Calculated properties

At the r2SCAN+rVV10 level, Rh2TeSCl2 (Cm) shows an effective hole mass for density of states calculations of 3.4 m_0, a hole effective density of states (Nv) at 300 K of 1.6e+20 cm^-3 and a splitting of the top two valence bands of 0.37 eV.

According to r²SCAN, K2Si2O5 (Cc) has a hole effective mass at 17° from the c* axis of 44 m_0.

At the r²SCAN level, AgAu4Bi (P6/mmm) shows a hyperbolic spectral bandwidth Δ(ħω) of 0.00 eV and a mean imaginary part of the interband dielectric function from 800 to 2500 nm of 31.

At the r²SCAN level, Y3Co3Ru (Cmcm) shows a largest sphere-integrated spin magnetic moment of 1.61 Bohr magnetons and an energy of the lowest competing magnetic order relative to the lowest altermagnetic order of -97 meV per magnetic atom.